Calculated properties

When SrCu₂Al₃ (P6/mmm, no. 191) is calculated with r²SCAN, the modulus of rigidity is 61 GPa and the E is 147 GPa.